Formula & Symmetry & System & Theory & Remark & Log10 of the equilibrium pairing constant (the pairs' concentration over the product of the lone atoms', all per host atom, in dilute solution at 100 °C) & Log10 of the equilibrium pairing constant (the pairs' concentration over the product of the lone atoms', all per host atom, in dilute solution at 400 °C) \\
\hline
molybdenum (Mo) & Im$\bar{3}$m, no. 229 & pair of an off-centre F in a vacant Mo site and a substitutional S on the Mo site, 108-atom host supercell & RPBE on rescaled r2SCAN geometries & not checked against measurements; may include binding to the vacancy beside F; the two sharing one site, which wasn't tried, may be lower; only an order of magnitude, with no vibrational entropy & 14.9 & 8.2 \\